Calculated properties

formula & symmetry & system & theory & remark & result \\
\hline
F_Se defect in freestanding single-layer 2H-WSe$_2$ at +2% biaxial strain & - & - & r2SCAN+rVV10 & a lower bound, as the guest's own compounds aren't counted; not checked against measurements & formation energy when neutral (W-rich, with F from F2 gas) -1.20 eV; formation energy when neutral (Se-rich, with F from F2 gas) -0.41 eV \\
gas-phase reaction of SiH$_2$(CH$_3$)(N(CH$_3$)$_2$) and BH$_3$ yielding SiH$_3$N(CH$_3$)$_2$ and BH$_2$CH$_3$ & - & - & CCSD(T)//ωB97X-D3(BJ) & not checked against measurements & reaction enthalpy at 298 K -6.5 kJ/mol \\
amorphous InGaZnO_x (In/Ga/Zn molar ratio 2/3/1) & - & O atom (bonded to 2 Ga and 1 Zn at 1.83 to 1.98 Å), defect-free, quenched sample 5 & LAK on r2SCAN geometries & such values missed their lab check; a learned potential made the glass & quadrupole coupling C_Q of ¹⁷O 5.65 MHz \\
zircon (ZrSiO$_4$) & - & oxygen vacancy paired with oxygen-site fluorine, charge -1, atom: Zr with 6 O at 2.12 to 2.30 Å and 1 F at 2.28 Å, 2.3 Å from the defect & HSE06 ΔSCF on r2SCAN geometries & such values missed their lab check, which had only other elements; less sure, as charge may have moved towards the hole & core-level Zr 3d binding-energy shift (relative to the perfect crystal) -1.77 eV \\
Al vacancy close to the Si$_3$N$_4$/Al$_{0.25}$Ga$_{0.75}$N interface for the two polar orientations of Al$_{0.25}$Ga$_{0.75}$N & - & 5.8 Å into the Al0.25Ga0.75N from interface 1, the metal face, (0001), of Al0.25Ga0.75N against Si3N4, at a site bonded to 4 N & DFT-HSE06 & one site in one model; this method missed its lab check & isotropic N-14 hyperfine coupling of the atom with the most spin (charge state 0) 13.1 MHz \\
a-HfSiO$_4$ & - & reaction Si-O + NH3 → Si-NH2 + H-O of one molecule with one Si-O bond, at the bond with the lowest transition state found & r2SCAN+rVV10 & barely checked against measurements; a learned potential made the glass; probably about 0.2 eV too low, to judge by coupled cluster on molecules; the search is unsure in glasses with a metal; the attacked bond doesn't fully break; includes the molecule's move from another atom, where it may react more easily & activation barrier (from the molecule's lowest state beside the bond) 1.67 eV \\
amorphous In-Ga-Zn oxide (In:Ga:Zn = 4:1:1) & - & O atom (bonded to 2 In and 1 Zn; 2.53 Å from the defect) at an O vacancy holding two H (charge +2; as one H on metal and a hydroxyl; the missing O was bonded to 3 In; nearest metals In at 2.1 Å, In at 2.1 Å, In at 2.2 Å, In at 3.0 Å and In at 3.5 Å) & DFT-r2SCAN & such values missed their lab check; a learned potential made the glass; the structure isn't a minimum in HSE06 & quadrupole coupling C_Q of ¹⁷O 6.48 MHz; field-gradient asymmetry η 0.47 \\
amorphous InGaZnO_x (In/Ga/Zn molar ratio 2/1/2) & - & In atom (bonded to 5 O at 2.05 to 2.39 Å), defect-free, quenched sample 6 & r2SCAN with semicore states & such values missed their lab check, which had only other elements; a learned potential made the glass & quadrupole coupling C_Q of ¹¹⁵In 283 MHz \\
zinc-blende gallium phosphide & - & phosphorus–gallium divacancy, charge -2 & DFT-r2SCAN & - & Bader charge of Ga (mean over 2 atoms 2.6 Å from the defect's centre) 0.55 e; Bader charge of P (mean over 2 atoms 2.7 Å from the defect's centre) -0.69 e; Bader charge of P (one atom 2.8 Å from the defect's centre) -0.70 e; Bader charge of Ga (one atom 3.2 Å from the defect's centre) 0.71 e; Bader charge of P (mean over 2 atoms 3.8 Å from the defect's centre) -0.79 e; Bader charge of Ga (mean over 2 atoms 3.9 Å from the defect's centre) 0.77 e \\
baddeleyite-type hafnium oxide & - & hafnium-site silicon paired with hafnium-site silicon, net spin 0 μB at charge -2 and 1 μB at charge -3, in a metastable form at charge -2 & DFT-HSE06 & a lower electronic state was found; one charge is never the lowest (negative U); the pair isn't bound at some charges; one vibration describes it poorly; such values missed their lab check & Huang Rhys factor (charge -2, from the geometry of charge -3) 42; effective phonon energy (charge -2, along the -2/-3 configuration coordinate) 47 meV; effective phonon energy (charge -3, along the -2/-3 configuration coordinate) 27 meV \\
O at the Σ3 (112)[1-10] symmetric tilt grain boundary in fcc Ir & - & interstitial, 5.52 solute atoms per nm² & DFT-r2SCAN & - & shortest O-Ir distance 1.92 Å; Bader charge of the O solute -0.88 e; expansion normal to the boundary, relative to the clean one 0.41 Å \\
surface reaction HCHO* → CH$_2$* + O* over Mo(110) in the presence of 2.3 adsorbed acac groups per nm² & - & 1.75 nm² cell, acac: acetylacetonate & RPBE//rev-vdW-DF2 & the layer has a lower arrangement that the search missed; any barrier to entering the layer is left out & energy of the transition state relative to the gas-phase reactant -0.22 eV \\
(101) surface of α-cristobalite SiO$_2$ with 4.9 Q³ silanols per nm² & - & reaction O-InMe(dmp)* + H2O → O-In(OH)(dmp)* + CH4 (co-reactant's ligand exchange; following O-H* + InMe2(dmp) → O-InMe(dmp)* + CH4; the grafted In is bonded to one O of the surface; dmp = 3-dimethylaminopropyl), 1.63 nm² cell & rev-vdW-DF2//r2SCAN+rVV10 & not checked against measurements & adsorption energy before reaction (negative if bound) -0.66 eV; reaction energy (from the separated reactants to the separated products) -0.69 eV; reaction energy (from the separated reactants to the separated products, at the best site found) -0.89 eV; reaction energy (from the separated reactants to the adsorbed products, before desorption) -0.86 eV; desorption energy of the gaseous product 0.17 eV \\
hydroxylated α-Al$_2$O$_3$(0001), with 15.3 bridging OH per nm² & - & reaction O-H* + GeCl4 → O-GeCl3* + HCl (first ligand exchange), 1.37 nm² cell & r2SCAN+rVV10 & not checked against measurements & adsorption energy before reaction (negative if bound) -0.50 eV; reaction energy (from the separated reactants to the separated products) 0.10 eV; reaction energy (from the separated reactants to the separated products, at the best site found) -0.25 eV \\
antiferroelectric lead zirconate & - & lead-site lithium, on the 4g site with 4 O neighbours at a mean 2.50 Å, with the pure elements as reservoirs & DFT-HSE06 & not checked against measurements & formation energy with Fermi level in mid gap -1.50 eV; most stable charge with Fermi level in mid gap -1 e; formation energy with Fermi level at valence band top (charge +3) -1.61 eV; formation energy with Fermi level at valence band top (charge -1) 0.46 eV \\
4H-silicon carbide & - & silicon-site vanadium paired with silicon-site scandium, in its lowest form at each charge & DFT-HSE06 & not checked against measurements & relaxation volume (charge +1, Fermi level at the valence band top) 10.8 Å³; relaxation volume (charge +1, Fermi level at the conduction band bottom) 11.2 Å³; slope of the formation energy with tensile biaxial strain in the (001) plane (charge +1, Fermi level at the valence band top) -368 meV/%; slope of the formation energy with tensile strain under uniaxial stress along [100] (charge +1, Fermi level at the valence band top, minimum over orientations) -163 meV/%; slope of the formation energy with tensile strain under uniaxial stress along [100] (charge +1, Fermi level at the valence band top, maximum over orientations) -131 meV/% \\
BN (boron nitride) & - & N PKA, hexagonal BN structure, bonded to 3 B, 192-atom cell at 0 K, at r2SCAN+rVV10's lattice, kicked along [1 -0.27 -0.73 -0.74], 64° from pointing at a bonded neighbour, on a line that passes 0.7 Å from the B atom 4.0 Å ahead, one trajectory after a recoil of 29.7 eV & HSE06 on r2SCAN geometries & not checked against measurements & energy stored in the relaxed damage 9.42 eV \\
CCCC(CF)O* dissociating to CCCC(C)O* + F* on Al/Cu-terminated η2-CuAl(001) (b < c < a) & - & - & harmonic transition-state theory on RPBE//rev-vdW-DF2 & the surface itself rearranges & log10 of the forward rate constant in s⁻¹ (200 °C) 9.1; log10 of the forward rate constant in s⁻¹ (300 °C) 9.9; log10 of the forward rate constant in s⁻¹ (400 °C) 10.4; log10 of the backward rate constant in s⁻¹ (300 °C, per site at unit coverages) -8.7 \\
(CH$_3$)$_3$CNH$_2$* → CH$_3$C(CH$_2$)(CH$_3$)NH$_2$* + H* on Cp-precovered Rh(111) (1.9 Cp/nm²) & - & 1.57 nm² cell & rev-vdW-DF2 & this method missed its lab check on clean surfaces' barriers; any barrier to entering the layer is left out & energy of the transition state relative to the gas-phase reactant -0.46 eV \\
rhombohedral perovskite lanthanum aluminate & - & hydrogen interstitial defect paired with lanthanum-site calcium, charge 0 & DFT-r2SCAN & - & Bader charge of O (mean over 2 atoms 3.5 Å from the defect's centre) -1.56 e; Bader charge of O (one atom 3.7 Å from the defect's centre) -1.56 e; Bader charge of O (one atom 4.1 Å from the defect's centre) -1.57 e \\
the aqueous cleavage of the Si-N bond of Si(OH)F2-NHSiH3 (a cluster model of silicon nitride) by HF2⁻ with NH4⁺ & - & 3 further explicit waters, etchant at 1 mol/L, its parts already together, an alternative to the lowest path found, associative path & LC-ωPBE-D3(BJ)/SMD//B3LYP-D4 & this method missed its lab check; ωB97M-V's Si-N barriers are far below those from measured etch rates & Gibbs energy barrier at 25 °C (largest rise from the reactants or any minimum reached first) 33.9 kJ/mol \\
the transition state of the gas-phase abstraction Mo(PhMe)2 + OH → Mo(cyclo[C(CH2)CHCHCHCHCH])(PhMe) + H2O & - & doublet path & ωB97X-D3(BJ) & - & C-H distance (breaking bond) 1.27 Å; C-H Mayer bond order (breaking bond) 0.63; O-H distance (forming bond) 1.39 Å; O-H Mayer bond order (forming bond) 0.38 \\
CdTe (cadmium telluride) & F$\bar{4}$3m, #216 & in biaxial tension in (100), equal strains in the plane, free along its normal & DFT-r2SCAN & past the first instability in r2SCAN & strain normal to the plane (at 20% biaxial strain) -29.4 %; strain normal to the plane (at 22% biaxial strain) -31.7 %; strain normal to the plane (at 24% biaxial strain) -34.2 %; strain normal to the plane (at 25% biaxial strain) -36.1 %; strain normal to the plane (at 26% biaxial strain) -38.1 % \\
amorphous ternary oxide containing indium and zinc in a mole ratio of 1 to 2 & - & Zn atom (bonded to 4 O; 2.94 Å from the defect) at an O vacancy holding two H (charge +2; as one H on metal and a hydroxyl; the missing O was bonded to 2 In and 2 Zn; nearest metals Zn at 1.9 Å, In at 2.4 Å, Zn at 2.7 Å, In at 2.7 Å and Zn at 3.1 Å) & DFT-r2SCAN & such values missed their lab check; a learned potential made the glass; the sign means little, as η is near 1 & quadrupole coupling C_Q of ⁶⁷Zn -16.2 MHz; field-gradient asymmetry η 0.96 \\
adsorbed CH$_3$ on RhAl(110) (mixed Al/Rh termination, Al precoverage 15.8 nm⁻²) & - & 1.01 nm² cell & rev-vdW-DF2 & the surface itself rearranges & shortest bond from adsorbate C to surface Al 1.98 Å; C-H bond length within the adsorbate 1.10 Å \\
In atom dissolved interstitially in amorphous ZrB$_2$ & - & relaxed from the largest voids, mean over sites & DFT-r2SCAN & not checked against measurements; a learned potential made the glass & solution energy (against bulk In) 1.91 eV \\
HfZrO$_4$ (HZO) & Pc, #7 & hafnium-site yttrium paired with oxygen-site fluorine, polar orthorhombic phase, Hf and Zr in alternate (001) planes, charge -1, spin 1/2, on the O site with 1 Hf and 2 Zr at a mean 2.11 Å, about C1 symmetry, nucleus: Hf with 7 O at 2.05 to 2.25 Å, 3.23 Å from the atom with the most spin & PBEsol on HSE06 geometries & hardly checked against measurements for such a metal; this charge is never the stable one; the isotropic part lacks core polarization & isotropic ¹⁷⁷Hf hyperfine coupling a -3.64 MHz; axial ¹⁷⁷Hf hyperfine coupling b (A∥ = a + 2b) 3.63 MHz \\
Ge (germanium) & Fd$\bar{3}$m, #227 & ordered alloy with oxygen at a site fraction x = 1/16 on the germanium sublattice, neutral Ge15O cell of symmetry Imm2, in tension along [111], other stresses relaxed & DFT-r2SCAN & the cell distorts with no load, and only one orientation of that was followed & strain energy (at 1% tensile strain) 0.9 meV/atom; strain energy (at 2.5% tensile strain) 5.1 meV/atom; strain energy (at 5% tensile strain) 19.5 meV/atom; strain energy (at 7.5% tensile strain) 41.8 meV/atom; strain energy (at 10% tensile strain) 70.6 meV/atom; strain energy (at 12.5% tensile strain) 104.0 meV/atom \\
amorphous InGaZnO_x (In/Ga/Zn molar ratio 5/1/3) & - & In atom (bonded to 6 O at 2.07 to 2.29 Å), defect-free, quenched sample 5 & r2SCAN with semicore states & such values missed their lab check, which had only other elements; a learned potential made the glass & quadrupole coupling C_Q of ¹¹⁵In -232 MHz \\
a shorted capacitor of tetragonal (P4mm) PbZr0.5Ti0.5O3 (001) between Cr(001) electrodes & - & 16 cation planes thick, ending in (Zr,Ti)O2 below and PbO above, ordered alloy, bcc Cr strained to fit the film, abrupt single-domain model, polarized toward the top interface & PBEsol on r2SCAN+rVV10 geometries & the same calculation in HSE06 missed its lab check; sensitive to spin; a band edge may be pinned at the Fermi level & electron barrier (interface that the polarization points away from) 0.36 eV; electron barrier (interface that the polarization points toward) 0.25 eV; hole barrier (interface that the polarization points away from) 2.04 eV; hole barrier (interface that the polarization points toward) 2.15 eV \\
wurtzite gallium nitride & - & gallium-site tin paired with gallium-site lithium, charge 0, spin 1/2, about C1 symmetry, nucleus: Ga with 4 N at 1.94 to 1.95 Å, 3.51 Å from the atom with the most spin & DFT-HSE06 & the isotropic part lacks core polarization & principal ⁶⁹Ga hyperfine value (smallest in size) -9.36 MHz; principal ⁶⁹Ga hyperfine value (middle in size) -10.6 MHz; principal ⁶⁹Ga hyperfine value (largest in size) -10.9 MHz \\
amorphous ternary oxide containing gallium and zinc in a mole ratio of 1 to 1 & - & Zn atom (bonded to 4 O; 3.77 Å from the defect) at an O vacancy (charge +2; the missing O was bonded to 2 Ga and 2 Zn; nearest metals Ga at 1.9 Å, Zn at 2.2 Å, Zn at 2.3 Å, Ga at 3.3 Å and Zn at 3.6 Å) & DFT-r2SCAN & not checked against measurements; a learned potential made the glass; includes a lasting rearrangement of the glass; without the cell's charged background, about 0.2 eV higher per unit of positive charge; with the core hole its sign may differ & initial-state Zn 1s binding-energy shift (relative to its element's mean in the defect-free film) 0.12 eV; initial-state Zn 1s binding-energy shift (relative to the same atom without the defect) 0.23 eV \\